rhombohedral YScO₃ (yttrium scandium oxide) in R3̄, No. 148, (101̄1)-oriented surface, film thickness 4.5 Å | PBEsol | theoretical smallest valence-to-conduction band gap at the same k-point 2.984 eV
monoclinic In₇As₅Sb₂ in C2/m, No. 12, Se-on-Sb substitution, substitution level 1/4 | r2SCAN | density of states within about 0.4 eV of the Fermi energy 0.442 states/eV per atom
tetragonal ScRhCu₂ intermetallic in P4/mmm, No. 123, neutral Rh antisite on the Cu site, vs. pure elements, 32 atoms/cell | r2SCAN+SOC (remark: doubtful: it includes the strain energy of another functional's geometry) | E_form -1.1 eV
tetragonal MnAuAg intermetallic in I4mm, No. 107, (100)-oriented surface, film thickness 5.0 Å | r2SCAN | net magnetic moment μ 1.6 μB per atom
rhombohedral CoCuSn₄ intermetallic in R3̄m, No. 166, (112̄0)-oriented surface, film thickness 8.8 Å | r2SCAN | surface formation energy 0.7 J m⁻²
hexagonal BaNiO₃ (barium nickel oxide) in P6₃mc, No. 186, Pd-on-Ni substitution, substitution level 1/6 | PBEsol | unit cell dimension a 5.596 Å | lattice constant c 4.886 Å | mean dopant-site bond length (CN = 6) 1.995 Å | per-atom volume change ΔV/V_0 2.298 %
tetragonal HfSrO₃ in I4/mcm, No. 140, Ag-on-Sr substitution, substitution level 1/6 | r2SCAN | cell spin magnetic moment 1 Bohr magnetons | max. atomic spin moment m_s 0.156 Bohr magnetons
cubic VWMoRu intermetallic in F4̄3m, No. 216, (110)-oriented surface, film thickness 10.8 Å | r2SCAN+SOC | work function 4.8 eV
rhombohedral Y2Fe17N3 in R-3m, neutral Fe vacancy (site 3 of 4), 44-atom cell, from the pure elements | r2SCAN+rVV10 (remark: doubtful: it includes the strain energy of another functional's geometry) | E_form 2.7 eV
monoclinic Sr₄Au₅Ge₃ (strontium gold germanide) in Cm, No. 8, neutral missing Au atom (site 1 of 5), simulation box of 36 atoms | PBEsol (remark: doubtful: the average over energy may be far from the value at the Fermi level itself, and can even change the other way) | density of states within about 0.4 eV of the Fermi energy 0.341 states/eV per atom
orthorhombic PuAl₄ intermetallic in Imma, No. 74, (100)-oriented surface, film thickness 4.4 Å | PBEsol (remark: not the ground state) | average nearest-neighbor distance 2.800 Å | film thickness measured between the outermost atomic centers 2.428 Å | minimum distance between any two atoms 2.743 Å
monoclinic Nb₂TaMo₃W₃ intermetallic in Cm, No. 8 | HSE06 (remark: doubtful: it includes the strain energy of another functional's geometry) | ΔE_f -0.1 eV per atom
hexagonal PtPd intermetallic in P6̄m2, No. 187 | HSE06 | theoretical band gap E_g 0.0 eV
orthorhombic K₃F₂Br in Immm, No. 71, S-on-Br substitution, substitution level 1/5 | r2SCAN+D4 | cell spin magnetic moment 1 Bohr magnetons | max. atomic spin moment m_s 0.859 Bohr magnetons
HfZrSe3 in R-3 | PBEsol | atomic volume 22 A^3/atom
tetragonal Fe₅Co₃Pt₂ intermetallic in P4/mmm, No. 123, (110)-oriented surface, film thickness 7.7 Å | r2SCAN | work function 4.9 eV